[r2SCAN+rVV10] Y3Sb2Se [P-3m1, #164]: unscreened plasma energy of free electrons = 3.68 eV, least unscreened plasma energy over polarisations = 3.11 eV, lowest plasmon = 15.34 eV, sunlight absorbed by an opaque piece = 62 %, daylight through a 10 nm film = 41 %, width of hyperbolic range = 0.00 eV
[r²SCAN] Al4Pt3MgLa2 [P-4m2, #115]: unscreened plasma energy of free electrons = 4.00 eV, least unscreened plasma energy over polarisations = 2.26 eV, lowest plasmon = 14.04 eV, plasmonic quality −ε1/ε2 at 633 nm = 0.39, sunlight absorbed by an opaque piece = 38 %, daylight through a 10 nm film = 33 %
[r²SCAN] Sn2GaPd4Sr [R-3m, #166]: unscreened plasma energy of free electrons = 5.50 eV, least unscreened plasma energy over polarisations = 3.32 eV, lowest plasmon = 11.94 eV, plasmonic quality −ε1/ε2 at 633 nm = 0.50, sunlight absorbed by an opaque piece = 36 %, daylight through a 10 nm film = 38 %
[r²SCAN] C11b Pd2Hf: unscreened plasma energy of free electrons = 4.82 eV, least unscreened plasma energy over polarisations = 4.03 eV, lowest plasmon = 11.04 eV, sunlight absorbed by an opaque piece = 51 %, daylight through a 10 nm film = 41 %, width of hyperbolic range = 0.00 eV
[r²SCAN] Ga2ZnRhBa [P4/mmm, #123]: unscreened plasma energy of free electrons = 3.28 eV, least unscreened plasma energy over polarisations = 2.97 eV, lowest plasmon = 12.22 eV, sunlight absorbed by an opaque piece = 54 %, daylight through a 10 nm film = 24 %, width of hyperbolic range = 0.00 eV
[r²SCAN] GaZnY [Immm, #71]: unscreened plasma energy of free electrons = 4.50 eV, least unscreened plasma energy over polarisations = 4.09 eV, lowest plasmon = 13.69 eV, plasmonic quality −ε1/ε2 at 633 nm = 0.27, sunlight absorbed by an opaque piece = 45 %, daylight through a 10 nm film = 39 %
[r²SCAN] Y3Zn4Si4 [Immm]: unscreened plasma energy of free electrons = 3.68 eV, least unscreened plasma energy over polarisations = 3.33 eV, lowest plasmon = 15.10 eV, sunlight absorbed by an opaque piece = 48 %, daylight through a 10 nm film = 24 %, width of hyperbolic range = 0.00 eV
[r²SCAN] In5Rh2Hf4 [P2/m, #10]: unscreened plasma energy of free electrons = 3.45 eV, least unscreened plasma energy over polarisations = 2.17 eV, lowest plasmon = 13.50 eV, plasmonic quality −ε1/ε2 at 633 nm = 0.07, sunlight absorbed by an opaque piece = 42 %, daylight through a 10 nm film = 23 %
[r²SCAN] Mg8PtAu2 [C2/m]: unscreened plasma energy of free electrons = 6.17 eV, least unscreened plasma energy over polarisations = 5.41 eV, lowest plasmon = 10.27 eV, plasmonic quality −ε1/ε2 at 633 nm = 0.69, sunlight absorbed by an opaque piece = 23 %, daylight through a 10 nm film = 23 %
[r²SCAN] Y2PdSi3 [Fmmm]: unscreened plasma energy of free electrons = 3.33 eV, least unscreened plasma energy over polarisations = 3.19 eV, lowest plasmon = 15.54 eV, sunlight absorbed by an opaque piece = 52 %, daylight through a 10 nm film = 26 %, width of hyperbolic range = 0.00 eV
[r²SCAN] Au5Ta [C2/m, #12]: unscreened plasma energy of free electrons = 4.64 eV, least unscreened plasma energy over polarisations = 3.41 eV, lowest plasmon = 21.34 eV, plasmonic quality −ε1/ε2 at 633 nm = 0.27, sunlight absorbed by an opaque piece = 39 %, daylight through a 10 nm film = 27 %
[r²SCAN] NiAu5Zn4 [P4/mmm]: unscreened plasma energy of free electrons = 7.60 eV, least unscreened plasma energy over polarisations = 7.21 eV, plasmonic quality −ε1/ε2 at 633 nm = 1.3, sunlight absorbed by an opaque piece = 22 %, daylight through a 10 nm film = 32 %, width of hyperbolic range = 0.00 eV